first transition state in the aqueous cleavage of the Si-N bond of Si(OSiH3)(NH2)2-NHSiH3 (a cluster model of silicon oxynitride) by HF2⁻ with NH4⁺, 3 further explicit waters, etchant at 1 mol/L, its parts already together, associative path; at this point: Si-F forms / ωB97M-V/SMD//B3LYP-D4 / Si-N Wiberg bond order (bond to the leaving group) 0.82 / intrinsic atomic orbital charge on the central Si 1.81 e / intrinsic atomic orbital charge on the leaving N -1.18 e / Si-F Wiberg bond order (forming bond) 0.12
monoclinic HfO₂ [P2₁/c], Al–Nb defect pair (Al_Hf–Nb_Hf), charge +1, spin 1/2, about C1 symmetry, nucleus: Hf with 7 O at 2.03 to 2.28 Å, 2.28 Å from the atom with the most spin / hybrid DFT (HSE06) (remark: a lower, rearranged state exists; the isotropic part lacks core polarization) / principal ¹⁷⁷Hf hyperfine value (smallest in size) -13.5 MHz / principal ¹⁷⁷Hf hyperfine value (middle in size) -14.3 MHz / principal ¹⁷⁷Hf hyperfine value (largest in size) -16.2 MHz
the reaction Si2H6* → SiH3SiH2* + H* on Si-terminated TaSi2(10-12) precovered with 6.5 I per nm², 1.53 nm² cell / RPBE//rev-vdW-DF2 (remark: not checked against measurements; the surface itself rearranges; an adsorbed state may be short-lived; the search may have missed a lower arrangement of the layer) / reaction energy (each species adsorbed separately) 1.71 eV
RhSi [Pnma], Li on Rh's site / DFT (r2SCAN) / Bader charge of Li 0.83 e / magnetic moment of Li 0 μB / relaxation volume 0.6 Å³ / shortest Li-Si distance 2.43 Å / shortest Li-Rh distance 2.76 Å